Calculated properties

Formula	Space group	Functional	Offset of the lowest direct gap above the band gap computed with DD-r²SCANH [eV]
tetragonal La2Be2GeO7	P-421m	DD-r²SCANH with spin-orbit coupling	0.00
rhombohedral Sr6P3N	R-3c	DD-r²SCANH with spin-orbit coupling	0.00
tetragonal TaBO4	I41/amd	DD-r²SCANH with spin-orbit coupling	0.04
Sr3AlSb3	Cmce	DD-r²SCANH with spin-orbit coupling	0.00
orthorhombic SrAl2SiO3N2	P212121	DD-r²SCANH with spin-orbit coupling	0.00
rhombohedral LiAsO3	R3c	DD-r²SCANH with spin-orbit coupling	0.10
Th2S3-type Ti2O3	Pnma	DD-r²SCANH	0.10
monoclinic LuTiO3Br	C2/m	DD-r²SCANH with spin-orbit coupling	0.00
tetragonal Na2BeSnS4	I-4	DD-r²SCANH with spin-orbit coupling	0.00
monoclinic HgMoO4	C2/c	DD-r²SCANH with spin-orbit coupling	0.27
ZrSnO4	P2/c	DD-r²SCANH with spin-orbit coupling	0.18
Pb2MgO3	Pnma	DD-r²SCANH with spin-orbit coupling	0.43